Calculated properties

C18H14O2S2 [P-1], at 2 GPa by r2SCAN+D3(BJ) -> maximum distance from S to its first-shell neighbors 1.730 angstrom, ΔV/V_0 -10.46 %